compound  space group  case  functional  remark  result
the gas-phase dissociative ionization e⁻ + Rh(CO)(CNMe) → Rh(CNMe)⁺ + CO + 2 e⁻  -  CNMe: methyl isocyanide  r²SCAN-D4//ωB97X-D3(BJ)  not checked against measurements  thermochemical threshold energy at 0 K 8.73 eV
gaseous AuMe(PH3)  -  -  PBE0-D3(BJ)  -  Au-C distance (centre to ligand) 2.049 Å; Au-P distance (centre to ligand) 2.275 Å; intrinsic atomic orbital charge on the central Au 0.24 e; Bader charge on the central Au -0.03 e
SrPd2Bi2  P4/nmm  r2SCAN structure  GGA-PBEsol  without dispersion, so weakly bound layers or chains may lie too far apart  mean Fermi velocity 5.73 ×10⁵ m/s
clean (0001) surface of β-Si₃N₄  -  C atom (in CH3; bonded to 3 H, and to Si of the surface; one of 2 alike) of reacted AlMe2Cl (split into Al (on N), 2 × CH3 (on Si) and Cl (on Si)), coverage 0.67 per nm²  r²SCAN ΔSCF on r²SCAN+rVV10 geometries  not checked against measurements; the surface is metastable, as it has a lower form; other products may be lower  core-level C 1s binding-energy shift (relative to C bonded to 3 H and Al in gaseous AlMe2Cl) -0.52 eV; initial-state part of the C 1s shift (relative to C bonded to 3 H and Al in gaseous AlMe2Cl) 0.73 eV; final-state (screening) part of the C 1s shift (relative to C bonded to 3 H and Al in gaseous AlMe2Cl) -1.25 eV
adsorbate-free Ru(0001)  -  surface Ru atom (bonded to 9 Ru, and to 2 C of the adsorbate; 0.1 Å above the adsorbate-free surface's top heavy atom; one of 2 alike) beside intact adsorbed 3-hexyne, coverage 0.99 per nm²  r²SCAN+rVV10  -  shortest bond length Ru-Ru 2.59 Å; longest bond length Ru-Ru 2.88 Å; shortest bond length Ru-C (to the adsorbate) 2.10 Å; longest bond length Ru-C (to the adsorbate) 2.25 Å
otherwise H-passivated 4H-SiC(112̄0)  -  reaction SiH4(g) → SiH3* + H* (dissociative adsorption; SiH3 goes to the C atom and H to the Si atom) at two bonded surface atoms (bare Si and bare C), 1.07 nm² cell  r²SCAN+rVV10  not checked against measurements  adsorption energy before reaction (negative if bound) -0.39 eV; reaction energy (from the separated reactants to the product) -2.72 eV
gaseous SiCl3(OCH2CF3)  -  name: trichloro(2,2,2-trifluoroethoxy)silane  binary-encounter-Bethe (BEB) theory on Hartree-Fock orbitals with an ωB97M-V threshold  not checked against measurements  peak total electron-impact ionization cross section 17.6 Å²; electron energy at the peak of the ionization cross section 90 eV
HF-dosed hydroxylated m-ZrO₂(1̄11), 4.5 bridging OH/nm² before dosing and 0.8 HF/nm² adsorbed  -  1.33 nm² cell  r²SCAN+rVV10  a rebuilt layer, which a real surface needn't reach  highest occupied level of the slab (relative to vacuum) -6.59 eV; lowest unoccupied level of the slab (relative to vacuum) -2.22 eV
amorphous phase of In-Ga-Zn-O with 1:2:1 cation stoichiometry  -  Zn atom (with a share of the trapped electrons; neighbours O at 1.94, 1.96 and 2.12 Å; nearest metal In at 2.57 Å; 2.65 Å from the defect) at interstitial H (charge -1; as a hydroxyl; nearest metals Ga at 2.5 Å, Ga at 2.6 Å, Zn at 2.6 Å, In at 2.8 Å and Ga at 2.8 Å)  r²SCAN ΔSCF  not checked against measurements; a learned potential made the glass; it may ionize in a larger cell; metals trap two of the electrons, and in HSE06 such forms are almost never as stable as charge +1; without the cell's charged background, about 0.2 eV higher per unit of positive charge  core-level Zn 2p binding-energy shift (relative to its element's mean in the defect-free film) -0.60 eV
the reaction W(OH)F4* → WF4* + OH* on W(110)  -  -  harmonic transition-state theory on RPBE//rev-vdW-DF2  -  log10 of the forward rate constant in s⁻¹ (200 °C) 9.8; log10 of the forward rate constant in s⁻¹ (300 °C) 10.2; log10 of the forward rate constant in s⁻¹ (400 °C) 10.5; log10 of the backward rate constant in s⁻¹ (300 °C, per site at unit coverages) 6.4
aqueous Si–H oxidation of Si(OH)₃-H with HO₂⁻ as the oxidizing agent  -  3 further explicit waters, etchant at 1 mol/L, multistep oxidation  ωB97M-V/C-PCM//B3LYP-D4  this method missed its lab check; probably too high, as this functional overestimates saddles with a long O-O bond  Gibbs energy barrier at 25 °C (largest rise from the reactants or any minimum reached first) 62.7 kJ/mol; log10 of the Eyring rate per bond in s⁻¹ (25 °C, 1 mol/L of etchant) 1.8
amorphous SiO₂ with a surface F coverage of 4.1 nm⁻²  -  etch step (*O)2SiF2 + FNO(g) → (*O)SiF3 + *ONO (FNO breaking the Si-O back bond), at the Si that starts bonded to F at 1.56, F at 1.58, O at 1.60 and O at 1.61 Å, whose 1.61 Å bond breaks, 1.45 nm² cell  HSE06-D3(BJ)//r²SCAN+rVV10  r2SCAN+rVV10 missed its lab check on barriers; a lower path may exist; one patch of a glass that a learned potential made; one site of one small amorphous model; the surface is metastable, as it has a lower form  activation barrier (from the adsorbed state) 0.46 eV; transition-state energy (relative to the separated reactants) 0.21 eV; reverse barrier 0.25 eV; overall barrier (largest rise from any state to a later one) 0.46 eV
surface reaction Ru(PF₃)₃_ads → Ru(PF₃)₂_ads + PF₃_ads on RuAl(100), Al termination  -  -  harmonic transition-state theory on rev-vdW-DF2  this method missed its lab check on barriers; the barrier may be too low, as DFT didn't follow the whole path  log10 of the forward rate constant in s⁻¹ (200 °C) 0.8; log10 of the forward rate constant in s⁻¹ (300 °C) 3.0; log10 of the forward rate constant in s⁻¹ (400 °C) 4.6
Si(110) surface with its remaining dangling bonds terminated by H  -  reaction Ge2H6(g) → Ge2H5* + H* (dissociative adsorption) at two top atoms that surface each other across a trough (bare Si and bare Si), 1.25 nm² cell  RPBE//r²SCAN+rVV10  not checked against measurements  adsorption energy before reaction (negative if bound) 0.24 eV; reaction energy (from the separated reactants to the product) -1.95 eV
hydroxylated anatase TiO₂(001), with 4.7 terminal OH per nm², after replacing 4.7 OH per nm² by F  -  reaction OH(surface) + HF(g) → F(surface) + H2O(g), 1.28 nm² cell  r²SCAN+rVV10  not checked against measurements  mean reaction energy (from zero up to this coverage) -0.34 eV; mean reaction energy (from 3.1 per nm² up to this coverage) -0.24 eV
hydrogen interstitial (H_i) in low-density amorphous InGaZnO₄, density 4.75 g/cc  -  168-atom sample no. 3, Fermi level at the conduction band minimum, against ½H2  DD-PBE0  a learned potential made the glass; not checked against measurements; includes a lasting rearrangement of the glass  formation energy at the most stable site (charge -1, as a hydroxyl beside two trapped electrons) -0.62 eV
C-decorated Σ17 [001](530) symmetric tilt GB of bcc-Mo  -  1.15 solute atoms per nm²  r²SCAN  this method missed its lab check  segregation energy from its most stable site in bulk Mo (negative if bound) (most stable site) -2.28 eV
Sn monovacancy in free-standing puckered SnSe monolayer  -  -  HSE  a carrier spreads over the cell; such sites, shapes and spins missed their lab check  net spin moment (charge -1) 1 μB
amorphous phase of In-Ga-Zn-O with 1:1:4 cation stoichiometry  -  O atom (bonded to 1 In and 3 Zn at 1.97 to 2.42 Å), defect-free, quenched sample 1  HSE06 on r²SCAN geometries  such values missed their lab check; a learned potential made the glass  quadrupole coupling C_Q of ¹⁷O -2.69 MHz
gas-phase dissociative electron attachment e⁻ + PhSH → Ph⁻ + SH  -  parent molecule: benzenethiol  B2GP-PLYP-D3(BJ)//ωB97X-D3(BJ)  not checked against measurements  thermochemical threshold energy at 0 K 2.64 eV
Cu(P(CH₃)₃) on the Cu(111) surface  -  -  optB88-vdW//rev-vdW-DF2  the same calculation in rev-vdW-DF2 missed its lab check  formation energy (against Cu(s), CH4(g), PH3(g) and H2(g)) 0.43 eV
gaseous CBrI  -  name: bromoiodomethylene  B2GP-PLYP-D3(BJ)//ωB97X-D3(BJ)  not checked against measurements  vertical electron affinity 1.74 eV; adiabatic electron affinity 2.10 eV; anion vertical detachment energy 2.31 eV
the gas-phase dissociation ClCN⁺ → CCl + N⁺  -  parent molecule: cyanogen chloride  ωB97M-V//ωB97X-D3(BJ)  not checked against measurements  dissociation energy at 0 K 10.34 eV
the intermediate in the aqueous cleavage of the Si-C bond of Si(OH)2F-CH2SiH3 (a cluster model of SiC or SiCO) by F⁻  -  3 further explicit waters, etchant at 1 mol/L, associative path; at this point: adduct  B3LYP-D4/C-PCM  -  Si-C distance (bond to the leaving group) 1.876 Å
HfO₂ (polar orthorhombic Pca2₁) doped with Y on 6.25% of the cation sublattice and charge-balanced by vacancies on 1.56% of O sites  -  (001) film at -3% biaxial strain, one quasi-random Hf30Y2O63 cell, single domain, axis 1 the long one and 3 along the polarization as counted from fluorite  r²SCAN+rVV10  not checked against measurements  elastic constant C11 476 GPa; elastic constant C22 403 GPa; elastic constant C33 441 GPa; elastic constant C23 161 GPa; elastic constant C13 156 GPa; elastic constant C12 222 GPa
aqueous cleavage of the Si-O bond of Si((CH2)3NH2)(OH)2-OSiH3 (a cluster model of a low-k film or a silane's monolayer) by F⁻  -  3 further explicit waters, etchant at 1 mol/L, associative path  LC-ωPBE-D3(BJ)/SMD//B3LYP-D4  this method missed its lab check  Gibbs energy of the reactant complex relative to the separated reactants (25 °C) 25.7 kJ/mol; Gibbs energy of the first transition state relative to the separated reactants (Si-F forms, 25 °C) 69.8 kJ/mol; Gibbs energy of the intermediate relative to the separated reactants (adduct, 25 °C) 59.8 kJ/mol; Gibbs energy of the second transition state relative to the separated reactants (Si-O breaks, 25 °C) 84.8 kJ/mol; Gibbs energy of the product complex relative to the separated reactants (25 °C) 49.0 kJ/mol
aqueous [Ru(OH)5(H2O)]⁻  -  octahedral, triplet  ωB97M-V/SMD//B3LYP-D4 with no outer waters  -  HOMO energy -8.943 eV; LUMO energy (may be a diffuse state) -0.249 eV; continuum solvation energy -383.1 kJ/mol; dipole moment (about the center of mass) 10.72 D
gas-phase ion-pair formation e⁻ + RuCpH → RuCp⁺ + H⁻ + e⁻  -  -  PBE0-D3(BJ)//ωB97X-D3(BJ)  not checked against measurements  thermochemical threshold energy at 0 K 8.23 eV
(101̄4)-oriented MgCl₂ surface  -  reaction Mg(OCH3)* + Cl* → Mg vacancy + MgCl(OCH3)(g) at a top Mg atom (originally bonded to 5 Cl), 1.56 nm² cell  RPBE//r²SCAN+rVV10  not checked against measurements  desorption energy of the etch product 2.49 eV
reaction CHClBr(g) + e⁻ → CHCl⁺(g) + Br⁻(g) + e⁻  -  -  B2GP-PLYP-D3(BJ)//ωB97X-D3(BJ)  not checked against measurements  thermochemical threshold energy at 0 K 8.78 eV
P at the Cu(111)/TiN(111) coincidence interface with N-terminated TiN  -  substituting on the most open Cu site, one solute atom per 0.66 nm², matched at 4:3 surface cells, rotated by 30°, TiN strained by -2.4% and -2.4%  r²SCAN  not checked against measurements; an idealized interface, with no sites tried inside the TiN  segregation energy from a substitutional site in bulk Cu (negative if bound) 0.21 eV
gas-phase elimination of atomic chlorine from MoCl₃(NH₂)⁺ yielding MoCl₂(NH₂)⁺  -  -  ωB97M-V//ωB97X-D3(BJ)  not checked against measurements  dissociation energy at 0 K 3.50 eV